Simulation summary

Calculations on the reaction O-H* + Hf(OiPr)4 → O-Hf(OiPr)3* + iPrOH (first ligand exchange) on hydroxylated m-HfO2(-111) (2.3 terminal OH nm⁻², 2.3 bridging OH nm⁻²) (lateral cell area of 1.31 nm²) with transition-state theory on ωB97M-V//r²SCAN+rVV10 (remark: r2SCAN+rVV10 missed its lab check on barriers; the products lie above the transition state) yield a log k (base 10, s⁻¹) referenced to the adsorbed state, T = 100 °C of 4.1, a log k (base 10, s⁻¹) referenced to the adsorbed state, T = 200 °C of 5.9, a log k (base 10, s⁻¹) referenced to the adsorbed state, T = 300 °C of 7.1 and a log k (base 10, s⁻¹) referenced to the adsorbed state, T = 400 °C of 8.0.
With PBE0-D3(BJ), we obtain for the gas-phase reaction AlMe2(iBu) → AlHMe2 + Me2C=CH2 (remark: the same calculation in ωB97M-V missed its lab check; the saddle lies below the separated products) a Δ‡H at 298 K (one step) of 97.8 kJ mol⁻¹ and an activation entropy ΔS‡ at T = 298 K and p = 1 bar for a single step of -29 J/(mol K).
With PBEsol on r²SCAN geometries, we obtain for germanium on an aluminum site at an antiphase domain boundary lying on (110) in cubic AlAs (space group F-43m) (translated along the interface relative to the ideal geometry, total charge +1) (remark: not checked against measurements; the reference site may not be converged) an E_seg at the site nearest the fault plane, negative for binding of -0.799 eV.
With r²SCAN+rVV10, we obtain for the band of the symmetric N-H stretch of NH2 bonded to Si (one mode per cell) at the reacting site after the step NH3(g) → NH2* + H* (at two bonded surface atoms (bare Si and bare Si)) on Si(110) covered with hydrogen except at the reacting site (A_cell = 1.3 nm²) (remark: not checked against measurements; this method's intensities are noisy on Si and Ge, and weak ones by twofold or more; the product may have lower forms) an absolute IR intensity A per cell (E-field perpendicular to the surface) of 1.7 km/mol.
With ωB97M-V with measured sublimation enthalpies and rev-vdW-DF2's formation energy of the solid, we obtain for the reaction 3 Mo(PF3)6(g) + 2 SiHCl3(g) → Mo3Si(s) + SiCl4(g) + 18 PF3(g) + 2 HCl(g) (remark: this method missed its lab check) a reaction enthalpy at 298 K of 6.95 eV.
With DFT (r2SCAN), we obtain for Cl substituting for Al at the metastable form of the coincidence interface of RuAl(110) with O-terminated α-quartz SiO2(0001) (solute occupying an Al site 0.6 Å from the interface plane, one per 1.26 nm², surface cells matched 10:6, rotated by 0°, SiO2 strained 1.1% and -1%) (remark: not checked against measurements; an idealized interface, with no sites tried inside the SiO2; the partner has distorted; the clean interface may be only metastable; may not be fully relaxed; the host has moments that may be an artifact; the interface was relaxed in a higher electronic state; the solute relaxes over 1 Å off that site) a bulk-to-segregation-site energy difference for the solute, substitutional in bulk RuAl as reference (negative = exothermic segregation) of -4.30 eV.
With CCSD(T) with measured sublimation enthalpies and rev-vdW-DF2's formation energy of the solid, we obtain for the reaction Ru(tmm)(CO)3(g) + 1/3 Si3H8(g) → RuSi(s) + 2 C2H4(g) + 3 CO(g) + 1/3 H2(g) (tmm: trimethylenemethane) a reaction enthalpy at 298 K of 0.12 eV.
With DFT (r2SCAN), we obtain for La,Si-codoped t-Hf0.5Zr0.5O2 (P42/nmc) with 12.5% La and 6.25% Si on the cation sublattice and 3.12% of O sites vacant for charge compensation (cell and ions relaxed to zero stress, single Hf13Zr13La4Si2O62 SQS cell) (remark: not checked against measurements; the tetragonal cell is distorted, and is tetragonal only on average) an ε∞ (mean) of 4.65.
With hybrid DFT (HSE06), we obtain for interstitial hydrogen near the interface between Si3N4 and Si(001) (2.1 Å into Si from interface 1, 1 Si bonds at q = +1, 1 Si bonds at q = -1) (remark: one site in one model; its depth differs with its charge) a M_tot (spin) for charge state +1 of 0.00 μB, a closest-neighbor bond length of the H atom, to Si, charge state +1 of 1.517 Å and an IAO charge on the hydrogen atom (q = +1) of -0.12 e.
With ωB97M-V//r²SCAN+rVV10, we obtain for adsorption of AlCl3 on fluorinated wurtzite ZnO(0001) carrying 5.6 bridging F per square nanometre (non-dissociative adsorption, θ = 0.92 nm⁻²) (remark: not checked against measurements; partly dissociated, with a bond stretched by over 18%; the slab has an unscreened polarization field; at best metastable, as a reacted form is lower in r2SCAN+rVV10; a bond of the surface opens) an E_ads (vs. ½ Al2Cl6) of -2.93 eV.
Calculations on an O atom (bonded to 3 In and 1 Zn; 2.75 Å from the defect) at interstitial H (charge -1; as H on metal; nearest metals In at 1.9 Å, In at 1.9 Å, In at 2.1 Å, In at 3.0 Å and In at 3.2 Å) in a-InZnO (In:Zn = 5:1) with HSE06 on r²SCAN geometries (remark: such values missed their lab check; a learned potential made the glass; usually not the lowest form at this charge) yield an oxygen-17 quadrupolar coupling C_Q of 2.86 MHz.
With rev-vdW-DF2, we obtain for Sn on Ga's site in free-standing monolayer GaTe (remark: not checked against measurements) a formation energy when neutral (from α-Sn and solid Ga) of 1.11 eV.
Calculations on the polar Pca2₁ phase of HfO2 with 3.12 cat.% Mg and compensating vacancies on 1.56% of O sites (unstressed, one Hf31MgO63 SQS, uniform polarization inversion, SA-type oxygen displacement across the cation planes, Pbcm structure on the path) with HSE06 on r²SCAN+rVV10 geometries (remark: not checked against measurements) yield an activation barrier for ferroelectric switching of 187.5 meV per formula unit.
With ωB97X-D3(BJ), we obtain for the product complex of the gas-phase ligand exchange WF6 + BH3 → WHF5 + BH2F (singlet) a S − S(separated reactants) at 298 K and 1 bar of -128.0 J/(mol K), a r(W–B) for the extra bond linking the two reactants of 2.48 Å, a Mayer bond order for the additional inter-reactant W-B bond of 0.39, a r(W–H) for the extra bond linking the two reactants of 1.86 Å, a Mayer bond order for the additional inter-reactant W-H bond of 0.46 and a Hirshfeld partial charge summed over the first reactant's atoms of -0.04 e.
With hybrid DFT (HSE06), we obtain for C in an interstitial position (C_i) in alpha-quartz SiO2 (charge +1, spin 1/2, about C1 symmetry, nucleus: O with 2 Si at 1.58 to 1.64 Å, 3.03 Å from the atom with the most spin) (remark: a lower, rearranged state exists) a smallest-magnitude principal value of the ¹⁷O hyperfine tensor of -5.83 MHz, an intermediate-magnitude principal value of the ¹⁷O hyperfine tensor of -5.90 MHz, a ¹⁷O HFC principal value Aii (greatest in magnitude) of -18.5 MHz and a core-polarization contribution to the ¹⁷O isotropic hyperfine coupling constant of 3.02 MHz.
With DFT (r2SCAN), we obtain for Cr on In's site in bixbyite In2O3 (space group Ia-3) (C2-symmetric In site, charge +1, 2 unpaired electrons) a Cr–O distance to the 3 nearest O neighbors of 1.91 Å, a radial force constant kr between Cr and each of its 3 nearest O neighbours of 4.2 eV/Å², a separation between chromium and its 4th closest neighboring oxygen atom of 1.92 Å, a k_stretch(Cr–O) for the 4th nearest O of 4.0 eV/Å², a chromium–oxygen separation for the 5th to 6th closest neighbouring oxygen atoms of 2.12 Å and a k_stretch(Cr–O) for the 5th–6th nearest O of 0.5 eV/Å².
Calculations on the reaction Si(CH3)(OC(CH3)(CHC(CH3)(O)))* → acac* + SiCH3* on Cu(111) (acac: acetylacetonate) with r²SCAN+rVV10//rev-vdW-DF2 (remark: not checked against measurements) yield a ΔE_rxn (species adsorbed separately) of 0.39 eV.
Calculations on SiClF3* -> SiClF2* + F* on δ-Ni2Si(100) with Ni termination, in the b < a < c setting with harmonic transition-state theory on rev-vdW-DF2 (remark: this method missed its lab check on barriers; DFT didn't follow the whole path) yield a log10 of the forward rate constant in s⁻¹ at 200 °C of 4.3, a log10 of the forward rate constant in s⁻¹ at 300 °C of 5.6, a log10 of the forward rate constant in s⁻¹ at 400 °C of 6.6, a log10 of the reverse rate coefficient in s⁻¹ per surface site at 300 °C, for unit coverages of the reacting species of 1.9 and a log10 of the reactive sticking probability at 300 °C of -6.4.
With LAK + Landauer transport, we obtain for two hcp ruthenium(10-10) electrodes joined by 6.9 carbon atoms per square nanometre (stacking from bottom to top, close-packed rows parallel) (remark: the same calculation in r2SCAN missed its lab check on sharp joins of pure metals; an idealized interface) a specific resistance of 0.749 fΩ m², an electron reflection coefficient R (mean) of 51.5 % and an area-normalized Landauer conductance of 0.6875 ×10¹⁵ S/m².
With r²SCAN ΔSCF on r²SCAN+rVV10 geometries, we obtain for a surface Ru atom (bonded to 6 Al and 4 Ru, and to N of the adsorbate; 0.2 Å above the adsorbate-free surface's top heavy atom) beside intact adsorbed NMe3 on bare RuAl(110) (coverage 1.00 per nm²) (remark: its lab check passed, but had no case like this) a Ru 3d5/2 chemical shift referenced to the substrate's own Ru 3d5/2 line of 0.19 eV, an initial-state component of the Ru 3d5/2 binding energy shift with respect to the substrate line of 0.32 eV and a final-state contribution to the Ru 3d5/2 core-level shift relative to the substrate peak of -0.13 eV.
Calculations on an O atom (bonded to 2 In and 1 Zn; 3.70 Å from the defect) at interstitial H (charge +1; as a hydroxyl; nearest metals Ga at 2.5 Å, Zn at 2.5 Å, Ga at 2.7 Å, Ga at 3.4 Å and In at 3.4 Å) in amorphous InGaZnO4 (cooled at 270 K/ps) with HSE06 on r²SCAN geometries (remark: such values missed their lab check; a learned potential made the glass) yield an oxygen-17 quadrupolar coupling C_Q of 4.65 MHz.
With transition-state theory on rev-vdW-DF2//r²SCAN+rVV10, we obtain for the reaction SiHCl* → SiCl* + H* (decomposition of an adsorbed fragment; the group's H moves to a surface Ge atom that is bonded to its site) bridging neighbouring atoms of two dimers in one row (Ge and Ge) on otherwise adsorbate-free Si(001)-(2×1) capped by one monolayer of Ge (lateral cell area of 2.36 nm²) (remark: r2SCAN+rVV10 missed its lab check on barriers; a state with two lone dangling bonds may have a lower, spin-polarized form) a log10 of the rate constant in s⁻¹ from the start of the path at 400 °C of 7.0, a log10 of the rate constant in s⁻¹ from the start of the path at 600 °C of 8.5, a log10 of the rate constant in s⁻¹ from the start of the path at 800 °C of 9.4 and a log10 of the rate constant in s⁻¹ from the start of the path at 1000 °C of 10.1.
With DFT (r2SCAN), we obtain for N substituting for O in a TiN(001)/monoclinic ZrO2(010)/TiN(001) stack (3.4 Å from the electrode's outer plane at interface 1, in the monoclinic ZrO2, at a site bonded to 1 Ti + 2 Zr, 9.2×10¹³ per cm²) (remark: one site in one model; the defect moves or rebonds away from this site; another form of the defect shifts it differently; includes a wider rearrangement of the stack; only its sign was checked against measurements) a shift in electron barrier height (positive if the EWF increases) of 0.34 eV.
With DFT (r2SCAN), we obtain for (H2)_i in amorphous In–Ga–Zn–O (In:Ga:Zn = 2:2:1) (void-adjacent site average) (remark: a learned potential made the glass; not checked against measurements) a lowest single-hop diffusion barrier for H2 (q = 0) of 0.71 eV and a minimum activation energy for one-step splitting of H2 into one metal-bonded H and one OH group at charge 0 of 0.68 eV.